DFT results

r2SCAN gives Zr₅Si₃N (P6₃/mcm) a lattice constant a of 7.924 Å and a lattice constant c of 5.608 Å.